Simulation summary

When CsKRb$_{2}$Ag$_{4}$Te$_{4}$ [I4mm] is calculated with GW (G0W0@PBEsol), the calculated band gap E$_{g}$ is 1.50 eV.
When Ca$_{7}$LaZn$_{2}$ [Amm2] is calculated with DFT (PBEsol), the formation energy per atom is -0.03 eV/atom.
When RbMg$_{4}$Sb$_{3}$ [P4/mmm] (external pressure of 2 GPa) is calculated with DFT-LDA, the calculated band gap E$_{g}$ is 0.64 eV.
When SrAgAl$_{6}$ [P4/mmm] is calculated with AM05 (remark: doubtful: it includes the strain energy of another functional's geometry), the formation energy per atom is -0.12 eV/atom.
When IrRh$_{2}$Al$_{3}$ [P4/mmm] is calculated with HSE06 hybrid DFT, the D(E) averaged from about 0.2 eV below to about 0.2 eV above E$_{F}$ is 0.155 states/eV per atom, the polycrystalline shear modulus in the Voigt-Reuss-Hill approximation is 126.1 GPa, the VRH Young's modulus is 320.1 GPa, the second-order elastic constant C$_{11}$ is 404.6 GPa, the second-order elastic constant C$_{12}$ is 143.2 GPa and the second-order elastic constant C$_{13}$ is 147.2 GPa.
We ran HSE06 hybrid DFT on Ba$_{2}$LaTaO$_{6}$ [R$\bar{3}$] (-2.4% equibiaxial strain in (10$\bar{1}$0)) and found that its lowest Γ-point phonon frequency excluding acoustic modes (imaginary reported as negative) is 73.09 1/cm.
We ran r²SCAN+D3(BJ)-ATM on 2H-tantalum diselenide ([1$\bar{1}$00]–[0001] shear strain: +1.12%) and found that its D(E) averaged from about 0.2 eV below to about 0.2 eV above E$_{F}$ is 0.783 states/eV per atom, its E(ε) − E(0) is 0.072 meV per atom and its shear stress τ is 0.091 GPa.
When Ba$_{3}$Al$_{2}$MoO$_{9}$ [P$\bar{3}$m1] (external pressure of 6 GPa) is calculated with DFT (PBEsol), the cell volume per atom is 11.7 Å3/atom.
When ST12 germanium ([110]–[001] shear strain: +2.25%) is calculated with TASK, the calculated direct band gap is 1.042 eV.
We ran HSE06 hybrid DFT on lithium gallate [I$\bar{4}$2d] and found that its lattice parameter a is 4.461 Å, its cell parameter along the c axis is 8.675 Å, its calculated density is 4.181 g/cm3 and its average nearest-neighbor distance is 1.884 Å. When LiGaO2 (phase not stated) is measured, the density is 4187 kg/m³ (single crystal, orthorhombic 2mm).
We ran DFT (PBEsol) on Y$_{2}$Sc$_{6}$O [Fm$\bar{3}$m] and found that its formation energy per atom is -0.60 eV/atom.
When Pt2NiSi6 [P-3m1] is calculated with r2SCAN meta-GGA, the formation energy per atom is -0.38 eV/atom.
We ran MACE-MPA-0 (machine-learned potential) on Ca$_{2}$BiNbO$_{6}$ [R$\bar{3}$] and found that its polycrystalline shear modulus in the Voigt-Reuss-Hill approximation is 55.24 GPa, its VRH Young's modulus is 143.8 GPa, its second-order elastic constant C$_{11}$ is 225.1 GPa, its second-order elastic constant C$_{12}$ is 108.0 GPa, its second-order elastic constant C$_{13}$ is 71.49 GPa and its second-order elastic constant C$_{33}$ is 162.7 GPa.
When MgAgZn [Imma] is calculated with mBEEF, the cell volume per atom is 17.3 Å3/atom.
We ran DFT-LDA on Hg$_{7}$Se$_{4}$Te$_{3}$ [R3m] (remark: doubtful) and found that its D(E) averaged from about 0.4 eV below to about 0.4 eV above E$_{F}$ is 0.455 states/eV per atom.
We ran r2SCAN meta-GGA on GdPt$_{5}$Al$_{2}$ [I4/mmm] (remark: without LO-TO splitting) and found that its highest-frequency Γ mode without LO–TO splitting is 350 1/cm.